DFT results

O vacancy with added F near the interface of Hf0.5Zr0.5O2/SiO2 on Si(001), 0.1 Å into the amorphous SiO2 from interface 2, the first interface of SiO2 with Hf0.5Zr0.5O2 by DFT (r2SCAN) (remark: one site in one model; not checked against measurements) -> binding energy (positive if bound) relative to a free F atom (charge +1 before and after) 7.13 eV, binding energy (positive if bound) relative to a free F atom (Fermi level at the VBM of Si) 6.47 eV, binding energy (positive if bound) relative to a free F atom (Fermi level at mid-gap of Si) 6.85 eV, binding energy (positive if bound) relative to a free F atom (Fermi level at the CBM of Si) 7.12 eV
the reactant complex of the gas-phase ligand exchange MoO2I2 + Al(N(CH3)2)3 → MoO2(N(CH3)2)I + Al(N(CH3)2)2I, singlet by ωB97X-D3(BJ) -> Mo-I distance (bond that the reaction breaks) 2.67 Å, Mo-I Mayer bond order (bond that the reaction breaks) 1.10, Al-N distance (bond that the reaction breaks) 1.98 Å, Al-N Mayer bond order (bond that the reaction breaks) 0.52, Mo-N distance (bond that the reaction forms) 2.17 Å, Mo-N Mayer bond order (bond that the reaction forms) 0.65
amorphous InGaO_x (In/Ga = 1/5), O atom (of a hydroxyl; neighbours Ga at 1.89 Å (which has 4 O), Ga at 2.00 Å (5 O); H at 0.967 Å; 0.97 Å from the defect) at interstitial H (charge +1; as a hydroxyl; nearest metals Ga at 2.5 Å, Ga at 2.5 Å, Ga at 2.7 Å, Ga at 2.8 Å and Ga at 3.1 Å) by r2SCAN with half a core hole (remark: such values missed their lab check; a learned potential made the glass) -> shift of the onset of the O K-edge absorption (relative to the same atom without the defect) 1.79 eV, shift of the centroid of the O K-edge absorption (relative to the same atom without the defect) 1.16 eV
monoclinic gallia, C_O-Ca_Ga associate, charge-state-specific ground-state geometry by DFT (r2SCAN) (remark: the pair may not be bound; not checked against measurements) -> relaxation volume (charge -2, Fermi level at the valence band top) 22.2 Å³, relaxation volume (charge -2, Fermi level at the conduction band bottom) 7.8 Å³